nickel disilicide (NiSi2) (space group Fm-3m), isolated [110] wire in vacuum, 1.66 nm in diameter,, periodic Ni21Si42 cell of 63 atoms, current parallel to the wire at 300 K, weighted by atomic-sphere projections
functional: r2SCAN
relative contribution of under-coordinated atoms to the ballistic conductance: 70.0 %

Ir (space group Fm-3m), free-standing 1.16 nm thick (100) film, 6 atomic layers, with 6.7 H atoms/nm² adsorbed in an ordered layer on the top face, 300 K, current along [011], by projection on atomic spheres
functional: r2SCAN
fraction of the ballistic conductance carried by the adsorbed H atoms: 0.1 %
fraction of the ballistic conductance carried by layer 1 from the top: 17.4 %
fraction of the ballistic conductance carried by layer 2 from the top: 14.4 %
fraction of the ballistic conductance carried by layer 3 from the top: 15.9 %
fraction of the ballistic conductance carried by layer 4 from the top: 16.1 %
fraction of the ballistic conductance carried by layer 5 from the top: 16.4 %

niobium (Nb) (space group Im-3m), unsupported 2.97-nm-thick nanosheet with (111) faces, made, 31-layer slab at 300 K, current in the [10-1] direction, from site projections within atomic spheres
functional: r2SCAN
remark: a slightly lower magnetic state may exist
fraction of the ballistic conductance carried by layer 7 from the top: 3.4 %
fraction of the ballistic conductance carried by layer 8 from the top: 3.4 %
fraction of the ballistic conductance carried by layer 9 from the top: 3.6 %
fraction of the ballistic conductance carried by layer 10 from the top: 3.7 %
fraction of the ballistic conductance carried by layer 11 from the top: 3.7 %
fraction of the ballistic conductance carried by layer 12 from the top: 3.6 %

cobalt monosilicide (CoSi) (space group P213), unsupported 1.27-nm-thick nanosheet with (111) faces, made, 20-atomic-layer film with inequivalent surfaces, Co termination on top, cleaved 0.71 Å above the next Si plane, at 300 K, current parallel to [10-1], atomic-sphere projection
functional: r2SCAN
remark: magnetic here, unlike the bulk, perhaps spuriously; functionals differ widely on its moments
G_layer/G_total (ballistic, layer 7 from the top, Co): 12.1 %
G_layer/G_total (ballistic, layer 8 from the top, Si): 0.2 %
G_layer/G_total (ballistic, layer 9 from the top, Co): 2.7 %
G_layer/G_total (ballistic, layer 10 from the top, Si): 0.6 %
G_layer/G_total (ballistic, layer 11 from the top, Co): 12.7 %
G_layer/G_total (ballistic, layer 12 from the top, Si): 0.4 %

tantalum (Ta) (space group Im-3m), unsupported 1.17-nm-thick nanosheet with (110) faces, made, 5 layers of atoms, upper face decorated with ordered nitrogen adatoms (6.5 nm⁻²), J ∥ [1-1-1], T = 300 K, decomposed by projected weight in spheres around the atoms
functional: r2SCAN
fraction of the ballistic conductance carried by the adsorbed N atoms: 1.4 %
fraction of the ballistic conductance carried by layer 1 from the top: 15.7 %
fraction of the ballistic conductance carried by layer 2 from the top: 17.8 %
fraction of the ballistic conductance carried by layer 3 from the top: 20.1 %
fraction of the ballistic conductance carried by layer 4 from the top: 19.9 %
fraction of the ballistic conductance carried by layer 5 from the top: 24.9 %

ruthenium (Ru) (space group P63/mmc), unsupported 0.7-nm-thick nanosheet with (10-10) faces, made, 6 atomic layers thick, both surfaces Ru-terminated and cut 0.78 Å above the subsurface layer, ordered O overlayer of 8.7 atoms nm⁻² on top, T = 300 K, current in the [1-210] direction, atomic-sphere projection
functional: r2SCAN
remark: magnetic here, unlike the bulk, perhaps spuriously; functionals differ widely on its moments
fraction of the ballistic conductance carried by layer 6 from the top: 16.7 %

Mo (space group Im-3m), free-standing 0.73 nm thick (111) film, 8 atomic layers, with 5.8 H atoms/nm² adsorbed in an ordered layer on the top face, 300 K, current along [10-1], by projection on atomic spheres
functional: r2SCAN
fraction of the ballistic conductance carried by layer 6 from the top: 16.4 %
fraction of the ballistic conductance carried by layer 7 from the top: 16.2 %
fraction of the ballistic conductance carried by layer 8 from the top: 15.3 %

rhodium (Rh) (space group Fm-3m), unsupported 1.75-nm-thick nanosheet with (110) faces, made, 13-layer slab at 300 K, current in the [1-10] direction, from site projections within atomic spheres
functional: r2SCAN
remark: magnetic here, unlike the bulk, perhaps spuriously; functionals differ widely on its moments
fraction of the ballistic conductance carried by layer 1 from the top: 8.0 %
fraction of the ballistic conductance carried by layer 2 from the top: 7.7 %
fraction of the ballistic conductance carried by layer 3 from the top: 7.1 %
fraction of the ballistic conductance carried by layer 4 from the top: 8.4 %
fraction of the ballistic conductance carried by layer 5 from the top: 7.2 %
fraction of the ballistic conductance carried by layer 6 from the top: 7.4 %

platinum (Pt) (space group Fm-3m), unsupported 4.07-nm-thick nanosheet with (111) faces, made, 18-layer slab at 300 K, current in the [10-1] direction, from site projections within atomic spheres
functional: PBEsol
fraction of the ballistic conductance carried by layer 1 from the top: 5.2 %
fraction of the ballistic conductance carried by layer 2 from the top: 6.0 %
fraction of the ballistic conductance carried by layer 3 from the top: 5.7 %
fraction of the ballistic conductance carried by layer 4 from the top: 5.5 %
fraction of the ballistic conductance carried by layer 5 from the top: 5.5 %
fraction of the ballistic conductance carried by layer 6 from the top: 5.5 %

PtAl intermetallic (space group P213), isolated [110] wire in vacuum, 1.5 nm in diameter,, periodic Al42Pt42 cell of 84 atoms, current parallel to the wire at 300 K, weighted by atomic-sphere projections
functional: r2SCAN
remark: magnetic here, unlike the bulk, perhaps spuriously; functionals differ widely on its moments; the k-mesh may miscount a channel
relative contribution of under-coordinated atoms to the ballistic conductance: 64.0 %

ruthenium aluminide (RuAl) (space group Pm-3m), unsupported 1.04-nm-thick nanosheet with (100) faces, made, conduction along [010] at 300 K, decomposed by atomic-sphere projection, 7 layers of atoms, each face ending in aluminum
functional: r2SCAN
G_layer/G_total (ballistic, layer 1 from the top, Al): 1.9 %
G_layer/G_total (ballistic, layer 2 from the top, Ru): 25.7 %
G_layer/G_total (ballistic, layer 3 from the top, Al): 1.4 %
G_layer/G_total (ballistic, layer 4 from the top, Ru): 42.2 %

titanium nitride (TiN) (space group Fm-3m), unsupported 0.64-nm-thick nanosheet with (100) faces, made, 3 layers of atoms, upper face decorated with ordered nitrogen adatoms (5.6 nm⁻²), J ∥ [011], T = 300 K, decomposed by projected weight in spheres around the atoms
functional: r2SCAN
remark: the adsorbed layer is unstable against desorbing as molecules
fraction of the ballistic conductance carried by the adsorbed N atoms: 1.6 %
G_layer/G_total (ballistic, layer 1 from the top, Ti/N): 21.4 %
G_layer/G_total (ballistic, layer 2 from the top, Ti/N): 40.5 %
G_layer/G_total (ballistic, layer 3 from the top, Ti/N): 36.5 %